Calculated properties

We ran HSE06 on Cl2HgO2PbSn (Cm) and found that its computed E_gap is 2.90 eV. When Mg2GaSbN4 (Pmn21) is calculated with PBEsol, the static k value is 9.9.